Computed values

- BaInBi4 in F-43m: r2SCAN+rVV10 unscreened free-electron (Drude) plasma energy 5.23 eV, lowest plasmon frequency 11.06 eV, plasmonic figure of merit −ε′/ε″ at 633 nm 0.43, α$_s$ (opaque sample) 29 %, visible transmittance T$_{vis}$ at a film thickness of 10 nm 23 %, absorptive part ε$_2$ of the interband dielectric function averaged from 800 to 2500 nm 54
- monoclinic Zn$_2$Ni$_4$Ca$_3$ in C2/m, #12: r²SCAN unscreened free-electron (Drude) plasma energy 4.02 eV, minimum Drude plasma frequency over polarization directions 3.16 eV, lowest plasmon frequency 7.74 eV, plasmonic figure of merit −ε′/ε″ at 633 nm 0.36, α$_s$ (opaque sample) 40 %, visible transmittance T$_{vis}$ at a film thickness of 10 nm 32 %
- Mg2NiSn in P63/mmc: r²SCAN unscreened free-electron (Drude) plasma energy 4.59 eV, minimum Drude plasma frequency over polarization directions 2.80 eV, lowest plasmon frequency 13.68 eV, α$_s$ (opaque sample) 43 %, visible transmittance T$_{vis}$ at a film thickness of 10 nm 19 %, hyperbolic bandwidth 0.20 eV
- rhombohedral Ga$_3$ZnNi$_3$ in R-3m, #166: r²SCAN unscreened free-electron (Drude) plasma energy 6.69 eV, lowest plasmon frequency 14.75 eV, plasmonic figure of merit −ε′/ε″ at 633 nm 0.37, α$_s$ (opaque sample) 35 %, visible transmittance T$_{vis}$ at a film thickness of 10 nm 41 %, hyperbolic bandwidth 0.00 eV
- Y6SnSb5 in C2/m: r2SCAN+rVV10 unscreened free-electron (Drude) plasma energy 2.77 eV, lowest plasmon frequency 14.84 eV, α$_s$ (opaque sample) 60 %, visible transmittance T$_{vis}$ at a film thickness of 10 nm 44 %, hyperbolic bandwidth 0.00 eV, absorptive part ε$_2$ of the interband dielectric function averaged from 800 to 2500 nm 16
- Pd2InAl in P21: r²SCAN unscreened free-electron (Drude) plasma energy 4.76 eV, minimum Drude plasma frequency over polarization directions 4.65 eV, lowest plasmon frequency 12.81 eV, plasmonic figure of merit −ε′/ε″ at 633 nm 0.11, α$_s$ (opaque sample) 40 %, visible transmittance T$_{vis}$ at a film thickness of 10 nm 25 %
- orthorhombic MnCrB$_4$ in Immm, #71: r²SCAN unscreened free-electron (Drude) plasma energy 3.59 eV, minimum Drude plasma frequency over polarization directions 3.48 eV, α$_s$ (opaque sample) 47 %, visible transmittance T$_{vis}$ at a film thickness of 10 nm 26 %, hyperbolic bandwidth 0.00 eV, absorptive part ε$_2$ of the interband dielectric function averaged from 800 to 2500 nm 28
- Pd12GaSb3 in P4/mmm: r²SCAN unscreened free-electron (Drude) plasma energy 3.26 eV, minimum Drude plasma frequency over polarization directions 2.72 eV, lowest plasmon frequency 13.78 eV, plasmonic figure of merit −ε′/ε″ at 633 nm 0.12, α$_s$ (opaque sample) 38 %, visible transmittance T$_{vis}$ at a film thickness of 10 nm 15 %
- cubic InIrRuHf in F-43m, #216: r²SCAN unscreened free-electron (Drude) plasma energy 1.65 eV, lowest plasmon frequency 14.31 eV, α$_s$ (opaque sample) 49 %, visible transmittance T$_{vis}$ at a film thickness of 10 nm 25 %, absorptive part ε$_2$ of the interband dielectric function averaged from 800 to 2500 nm 23
- Ca3Pd4Bi2 in C2/m: r²SCAN unscreened free-electron (Drude) plasma energy 2.96 eV, minimum Drude plasma frequency over polarization directions 0.79 eV, lowest plasmon frequency 10.71 eV, plasmonic figure of merit −ε′/ε″ at 633 nm 0.10, α$_s$ (opaque sample) 47 %, visible transmittance T$_{vis}$ at a film thickness of 10 nm 33 %
- SmAg2Ge2 in I4/mmm, No. 139: r²SCAN unscreened free-electron (Drude) plasma energy 4.32 eV, minimum Drude plasma frequency over polarization directions 3.89 eV, lowest plasmon frequency 14.45 eV, plasmonic figure of merit −ε′/ε″ at 633 nm 0.07, α$_s$ (opaque sample) 45 %, visible transmittance T$_{vis}$ at a film thickness of 10 nm 32 %
- trigonal Pd$_9$Ba$_3$SbP$_2$ in P-3m1, #164: r²SCAN unscreened free-electron (Drude) plasma energy 1.66 eV, minimum Drude plasma frequency over polarization directions 1.29 eV, lowest plasmon frequency 10.15 eV, α$_s$ (opaque sample) 56 %, visible transmittance T$_{vis}$ at a film thickness of 10 nm 40 %, hyperbolic bandwidth 0.00 eV
- tetragonal AlFe$_5$Zr$_4$ in P4/mmm, #123: r²SCAN unscreened free-electron (Drude) plasma energy 3.02 eV, minimum Drude plasma frequency over polarization directions 1.68 eV, lowest plasmon frequency 18.13 eV, α$_s$ (opaque sample) 42 %, visible transmittance T$_{vis}$ at a film thickness of 10 nm 20 %, hyperbolic bandwidth 0.00 eV
- rhombohedral PtLa$_2$Te in R3m, #160: r2SCAN+rVV10 unscreened free-electron (Drude) plasma energy 1.53 eV, minimum Drude plasma frequency over polarization directions 0.92 eV, lowest plasmon frequency 12.85 eV, α$_s$ (opaque sample) 59 %, visible transmittance T$_{vis}$ at a film thickness of 10 nm 61 %, hyperbolic bandwidth 0.00 eV
- Sc3Sn7 in Cmmm: r²SCAN unscreened free-electron (Drude) plasma energy 3.98 eV, minimum Drude plasma frequency over polarization directions 2.86 eV, lowest plasmon frequency 14.23 eV, plasmonic figure of merit −ε′/ε″ at 633 nm 0.34, α$_s$ (opaque sample) 31 %, visible transmittance T$_{vis}$ at a film thickness of 10 nm 15 %
- orthorhombic TaSc$_2$N$_3$ in Pnma, #62: r²SCAN unscreened free-electron (Drude) plasma energy 5.88 eV, minimum Drude plasma frequency over polarization directions 4.54 eV, lowest plasmon frequency 2.58 eV, width of the transparent region above the plasmon frequency 0.25 eV, plasmonic figure of merit −ε′/ε″ at 633 nm 3.2, α$_s$ (opaque sample) 27 %